- Zn4V2O9 (P21), substitutional Mo impurity at the vanadium site, Wyckoff position 2a (0.04, 0.7, 0.56): r2SCAN with HSE06 band edges (remark: further charges may be stable) unpaired electron number in the q = +1 state 0.00, unpaired electron number in the q = 0 state 1
- beta-Ba2TiO4, interstitial Ba: r2SCAN with HSE06 band edges (remark: further charges may be stable) unpaired electron number in the q = +2 state 0.00, unpaired electron number in the q = +1 state 1
- Sn2O(CN2) (Pccn), antisite Sn on the N sublattice: r2SCAN with HSE06 band edges unpaired electron number in the q = +3 state 0.00, unpaired electron number in the q = +1 state 0.00, unpaired electron number in the q = 0 state 1, unpaired electron number in the q = -1 state 0.00
- scheelite LuVO4, interstitial O: r2SCAN with HSE06 band edges unpaired electron number in the q = +2 state 0.00, unpaired electron number in the q = +1 state 1, unpaired electron number in the q = 0 state 0.00, unpaired electron number in the q = -2 state 0.00